SnGeN2 (P-6m2), same cell size and shape as ZnGeN2 by LDA → density of states within about 0.2 eV of the Fermi level 0.432 states/eV per atom
GaInPtLi (F-43m) by TPSS → density of states within about 0.2 eV of the Fermi level 0.229 states/eV per atom, mean Fermi velocity 10.96 10⁵ m/s
FeZrSr2O6 (Fm-3m), +1.6% [110] uniaxial strain by r2SCAN → density of states within about 0.2 eV of the Fermi level 0.337 states/eV per atom, spin polarisation near the Fermi level -99.99 %, largest spin moment on one atom 1.786 μB
NbMoN2 (R-3m), same cell size and shape as ZrNbN2 by LAK → density of states within about 0.2 eV of the Fermi level 0.754 states/eV per atom, mean Fermi velocity 4.786 10⁵ m/s
NiPtFeRe (Pmmm) by PBE (remark: not the ground state) → density of states within about 0.2 eV of the Fermi level 1.256 states/eV per atom, mean Fermi velocity 2.629 10⁵ m/s, spin polarisation near the Fermi level 9.44 %, largest spin moment on one atom 2.074 μB
tungsten triselenide (P4/nmm) by PBE (remark: doubtful: it relaxed to a cell whose proportions differ from the given one's by over 8%) → density of states within about 0.2 eV of the Fermi level 0.301 states/eV per atom, elastic constant C11 66.22 GPa, elastic constant C12 40.25 GPa, elastic constant C13 1.33 GPa, elastic constant C33 3.39 GPa, elastic constant C44 -0.75 GPa
Rh3Li (Imm2), under biaxial strain of -1.6% in the (100) plane by PBE → density of states within about 0.2 eV of the Fermi level 0.904 states/eV per atom, mean Fermi velocity 3.986 10⁵ m/s, mean in-plane stress, positive in tension -5.879 GPa
Au2Cl3 (R-3c) by PBE+D3 → density of states within about 0.2 eV of the Fermi level 0.862 states/eV per atom
PbLaLiP2 (Pmmm), +0.75% [100] uniaxial strain by PBE → density of states within about 0.2 eV of the Fermi level 0.299 states/eV per atom, energy relative to the unstrained cell 0.376 meV/atom, uniaxial stress, positive in tension 0.723 GPa
Si5C (I-4m2), +2% uniaxial strain along [001], other dimensions held by revTPSS → density of states within about 0.2 eV of the Fermi level 0.058 states/eV per atom
TiSSe (P-6m2), same cell size and shape as MoSSe by GFN1-xTB (tight binding) (remark: doubtful: it relaxed to a cell whose proportions differ from the given one's by over 8%) → density of states within about 0.2 eV of the Fermi level 0.402 states/eV per atom
SrNi2Ag3 (P6/mmm), +1% biaxial strain in the (0001) plane, other dimensions held by LDA (remark: doubtful) → density of states within about 0.2 eV of the Fermi level 0.574 states/eV per atom
SnTiAs2Te2 (Imm2) by PBE → density of states within about 0.2 eV of the Fermi level 0.596 states/eV per atom
TiLaO2Se (P4/mmm) by LAK → density of states within about 0.2 eV of the Fermi level 0.384 states/eV per atom
bismuth monotelluride (Fm-3m) by LDA → density of states within about 0.2 eV of the Fermi level 0.758 states/eV per atom
TiHfN2 (P-6m2), under biaxial strain of -2% in the (11-20) plane by LDA → density of states within about 0.2 eV of the Fermi level 0.238 states/eV per atom
rhombohedral Sb (R-3m) by revPBE+D3(BJ) (remark: doubtful) → density of states within about 0.2 eV of the Fermi level 0.103 states/eV per atom
Ge3Sn (P2/m) by PBEsol → density of states within about 0.2 eV of the Fermi level 0.097 states/eV per atom
VTaBe2C2 (P-6m2), under biaxial strain of -0.75% in the (10-10) plane by PBEsol → density of states within about 0.2 eV of the Fermi level 0.454 states/eV per atom, energy relative to the unstrained cell 1.786 meV/atom, mean in-plane stress, positive in tension -3.957 GPa
ReZrS2Se2 (P-6m2) by MS2 → density of states within about 0.2 eV of the Fermi level 0.456 states/eV per atom
Cr2Nb2CN (P4mm) by PBE → density of states within about 0.2 eV of the Fermi level 0.406 states/eV per atom
GeHfCSn (P3m1) by LDA → density of states within about 0.2 eV of the Fermi level 0.568 states/eV per atom
hexagonal Fe2Ge by revTPSS → density of states within about 0.2 eV of the Fermi level 0.882 states/eV per atom, spin polarisation near the Fermi level -39.00 %, largest spin moment on one atom 2.387 μB
rock-salt zirconium nitride (Fm-3m), under biaxial strain of +4.5% in the (110) plane by PBEsol → density of states within about 0.2 eV of the Fermi level 0.331 states/eV per atom, mean Fermi velocity 9.914 10⁵ m/s, energy relative to the unstrained cell 69.79 meV/atom, mean in-plane stress, positive in tension 19.96 GPa